Crystal; Space group; System; Method; Remark; Result
0.5 ML O(3-fold hollow)/Mo(110)-(2×1); -; "surface Mo atom (bonded to O and 10 Mo, and to F of the adsorbate; 1.1 Å below the adsorbate-free surface's top heavy atom) beside intact adsorbed SiF4, coverage 0.89 per nm²"; PBEsol ΔSCF on r²SCAN+rVV10 geometries; "its lab check passed, but had no case like this; partly dissociated, with a bond stretched by over 18%; at best metastable, as a reacted form is lower"; "core-level Mo 3d5/2 binding energy (from the Fermi level, calibrated to one measured line) 228.16 eV; core-level Mo 3d5/2 binding-energy shift (relative to the substrate's own line) 0.27 eV"
process MoOFCl(g) + e⁻ → MoOF(g) + Cl⁺(g) + 2e⁻; -; -; ωB97M-V//ωB97X-D3(BJ); not checked against measurements; thermochemical threshold energy at 0 K 17.35 eV
InGaZnO4; P2/m; vacancy of Ga, with its cations ordered, net spin 1 μB at charge -2 and 0 μB at charge -3; hybrid DFT (HSE06); "one charge is never the lowest (negative U); the same atoms are lower as another defect; such values missed their lab check"; "relaxation energy (charge -2, from the geometry of charge -3) 0.79 eV; Huang Rhys factor (charge -2, from the geometry of charge -3) 27; effective phonon energy (charge -2, along the -2/-3 configuration coordinate) 23 meV; relaxation energy (charge -3, from the geometry of charge -2) 1.27 eV; Huang Rhys factor (charge -3, from the geometry of charge -2) 36; effective phonon energy (charge -3, along the -2/-3 configuration coordinate) 32 meV"
a-SiO2 slab with 4.1 surface OH per nm²; -; "reaction O-H* + Ru(tmm)(CO)3 → O-Ru(CO)3(tmm·H)* (Ru(tmm)(CO)3 = tricarbonyl(trimethylenemethane)ruthenium) at a full inhibitor layer of benzotriazole (bound by benzotriazole + OH* → C6H4N3* + H2O; 2.1 per nm²), 1.45 nm² cell, gas at 10 Pa"; transition-state theory on HSE06-D3(BJ)//r²SCAN+rVV10; "not checked against measurements; one patch of a glass that a learned potential made; the slab has a lower form; with estimated vibrations"; log10 of the rate constant of the reaction from the adsorbed state in s⁻¹ (250 °C) -2.2
dimer-reconstructed (100) face of Si0.5Ge0.5 with OH bound to each dimer's silicon atom and H to its germanium partner, alternating sides along the row; -; etch step (*Ge)(*GeH)(*Si)Si(OH) + HF(g) + H2O(g) → (*GeH)(*Si)SiF(OH) + *GeH + H2O(g) (HF breaking the Si-Ge back bond, with H2O as the proton's relay), at the Si that starts bonded to O at 1.66, Si at 2.36, Ge at 2.39 and Ge at 2.47 Å, whose 2.39 Å bond breaks, 1.22 nm² cell; HSE06-D3(BJ)//r²SCAN+rVV10; "r2SCAN+rVV10 missed its lab check on barriers; one random arrangement of the alloy"; "activation barrier (from the adsorbed state) 2.18 eV; transition-state energy (relative to the separated reactants) 0.97 eV; reverse barrier (from the adsorbed products) 1.96 eV"
SiClI adsorbed on Si-terminated ZrSi2(021) (axes c < a < b); -; -; rev-vdW-DF2; this method missed its lab check; formation energy (against HCl(g), SiH4(g), HI(g) and H2(g)) -2.58 eV
one Ni atom adsorbed on 2% biaxially tensile-strained free-standing pristine monolayer h-BN; -; -; HSE06+rVV10 on r²SCAN+rVV10 geometries; the same calculation in r2SCAN+rVV10 missed its lab check; "binding energy (at its deepest site, against the free atom, positive if bound) 0.33 eV; energy relative to the free atom (at the transition state for passing through) 4.89 eV"
cleavage of the In–N bond by HCl in water for the InCl2(H2O)-NH2 cluster model of InN; -; 3 further explicit waters, etchant at 1 mol/L, its parts already together, a path on which the metal first binds the new group; r²SCAN-D4/SMD//B3LYP-D4; "this method missed its lab check; the change with temperature is unreliable; the metal has fewer neighbors than in many solids, so may react far more easily than its film; the metal may hold too few waters; ωB97M-V's barriers on metals are below measured ones"; log10 of the Eyring rate per bond in s⁻¹ (80 °C, 1 mol/L of preassociated etchant) 5.6
monoclinic HfO2; #14; fluorine-hydrogen pair (F_i–H_i), charge -1, spin 1/2, about C1 symmetry, nucleus: Hf with 7 O at 2.08 to 2.27 Å and 1 H at 2.42 Å, with the most spin; PBEsol on HSE06 geometries; "hardly checked against measurements for such a metal; this charge is never the stable one; the orbital term is left out, and may be large; the isotropic part lacks core polarization"; "isotropic ¹⁷⁷Hf hyperfine coupling a 2.57 MHz; axial ¹⁷⁷Hf hyperfine coupling b (A∥ = a + 2b) 5.75 MHz"
amorphous multicomponent oxide with In, Ga and Zn cations in a mole ratio of 4:1:1; -; "O atom (bonded to 2 In and 1 Ga; 3.46 Å from the defect) at interstitial H (charge +1; as a hydroxyl; nearest metals Zn at 2.5 Å, In at 2.6 Å, Ga at 2.6 Å, In at 2.7 Å and In at 3.0 Å)"; DFT (r2SCAN); "such values missed their lab check; a learned potential made the glass"; "quadrupole coupling C_Q of ¹⁷O 4.44 MHz; field-gradient asymmetry η 0.49"
α-Al2O3; -; gold-for-aluminum substitution (Au_Al); DFT (r2SCAN); this charge state isn't settled; "distance from the Au atom to its nearest neighbour, O (charge -4) 2.31 Å; displacement of the Au atom from the lattice site (charge -4) 1.12 Å"
Si; -; substitutional niobium (Nb_Si), charge -1, 2 unpaired electrons, no free-carrier scattering, 1e20 defects/cm³; r²SCAN + T-matrix and Boltzmann transport; "this method missed its lab check on dopants that give free carriers; leaves out scattering by the defect's spin or reorientation"; "lattice thermal conductivity at 300 K (free paths limited by boundaries to 20 nm) 12.6 W/(m K); lattice thermal conductivity at 300 K (free paths limited by boundaries to 100 nm) 23.2 W/(m K); lattice thermal conductivity at 300 K (free paths limited by boundaries to 1000 nm) 35.4 W/(m K)"
quartz-type GeO2; -; nitrogen interstitial defect (N_i), in the lowest form on its migration path; hybrid DFT (HSE06); "a rival form or path lies close; not checked against measurements"; "lowest principal value of the elastic dipole (positive if it expands the crystal) (charge -1, Fermi level at the valence band top) -6.8 eV; middle principal value of the elastic dipole (positive if it expands the crystal) (charge -1, Fermi level at the valence band top) 3.8 eV; highest principal value of the elastic dipole (positive if it expands the crystal) (charge -1, Fermi level at the valence band top) 4.2 eV"
H2O on Ge(100)-(2×1) with each dimer atom capped by a single H; -; coverage 0.78 per nm², intact; rev-vdW-DF2//r²SCAN+rVV10; not checked against measurements; adsorption energy (negative if bound) -0.21 eV
TiSi2; Fddd; Ta on Ti's site, with a the shortest axis and c the longest; LAK + defect scattering theory; not checked against measurements; residual resistivity in the dilute limit (averaged over directions) 1.26 μΩ cm per at.%
Sn single atom on defective free-standing 1H-MoS2 monolayer with one missing Mo atom; -; where it lands, in a periodic sheet of 80 atoms; HSE06+rVV10 on r²SCAN+rVV10 geometries; -; "highest filled level relative to the vacuum (on the atom's side) -5.77 eV; lowest empty level relative to the vacuum (on the atom's side) -4.93 eV"
CaMgSi2O6 in non-crystalline form; -; reaction Mg-O + H2O → Mg-OH + H-O of one molecule with one Mg-O bond, at one 2.01 Å bond picked as typical, with the attacked Mg bonded to 6 O, and the leaving O to 1 Si, 2 Mg and 1 Ca at angles of 100°, 110° and 126° to the bond; rev-vdW-DF2 on r²SCAN+rVV10 geometries; "barely checked against measurements; a learned potential made the glass; other bonds change too; probably about 0.2 eV too low, to judge by coupled cluster on molecules; the search is unsure in glasses with a metal; the attacked bond doesn't fully break"; transition-state energy (relative to the free gas and the empty glass) 1.36 eV
gas-phase reaction Rh(thd)(cod) + H2 → RhH(cod) + Hthd; -; cod: 1,5-cyclooctadiene, thd: 2,2,6,6-tetramethyl-3,5-heptanedionato; r²SCAN-D4//PBE0-D3(BJ); "not checked against measurements; the saddle lies below the separated products; oxidative addition wasn't searched"; activation enthalpy at 298 K (one step, from separated reactants) 105.1 kJ/mol
SiI2* on Cu(111); -; -; detailed balance with unit sticking on optB88-vdW//rev-vdW-DF2; "the same calculation in rev-vdW-DF2 missed its lab check on binding energies; some starts fell apart, so it may be short-lived"; "log10 of the desorption rate constant in s⁻¹ (200 °C) -5.9; log10 of the desorption rate constant in s⁻¹ (300 °C) -2.0; log10 of the desorption rate constant in s⁻¹ (400 °C) 0.8"
SiCl3N(CH3)2 on Si-terminated tetragonal MoSi2(112); -; -; optB88-vdW//rev-vdW-DF2; the same calculation in rev-vdW-DF2 missed its lab check; "adsorption energy (negative if bound) -1.04 eV; formation energy (against CH4(g), NH3(g), SiH4(g), HCl(g) and H2(g)) -2.26 eV"
amorphous multicomponent oxide with In, Ga and Zn cations in a mole ratio of 3:1:1; -; "O atom (bonded to 3 In and 1 Ga; 3.27 Å from the defect) at interstitial H (charge -1; as H on metal; nearest metals Zn at 1.7 Å, In at 1.9 Å, Zn at 2.5 Å, Ga at 3.0 Å and In at 3.1 Å)"; HSE06 on r²SCAN geometries; "such values missed their lab check; a learned potential made the glass; usually not the lowest form at this charge; the sign means little, as η is near 1"; quadrupole coupling C_Q of ¹⁷O -2.66 MHz
amorphous Si2N2O with 1.7 NH2, 3.4 OH and 3.4 NH per nm²; -; reaction N-H* + Si3H8 → N-SiH(SiH3)2* + H2, 1.18 nm² cell, gas at 10 Pa; transition-state theory on rev-vdW-DF2//r²SCAN+rVV10; "this method missed its lab check on sticking probabilities; its edge-sharing tetrahedra may be unusually reactive; one patch of a glass that a learned potential made; the slab has a lower form; with estimated vibrations"; "log10 of the net rate per site in s⁻¹, ignoring competing reactions (150 °C) -14.6; log10 of the net rate per site in s⁻¹, ignoring competing reactions (250 °C) -12.1; log10 of the net rate per site in s⁻¹, ignoring competing reactions (350 °C) -10.4; log10 of the net rate per site in s⁻¹, ignoring competing reactions (450 °C) -9.1"
TaPt3; #11; r2SCAN structure, axes a < b < c; r²SCAN + Boltzmann transport with a constant mean free path; "this method missed its lab check; a component's sign depends on the scattering that is assumed; so anisotropic that a polycrystal's value can lie far from the mean"; ordinary weak-field Hall coefficient at 295 K (negative if electron-like) (averaged over directions) -5.08 ×10⁻¹⁰ m³/C
gas-phase electron-impact dissociative ionization e + SiH3Cl → SiH3⁺ + Cl + 2e; -; -; r²SCAN-D4//ωB97X-D3(BJ); not checked against measurements; thermochemical threshold energy at 0 K 12.86 eV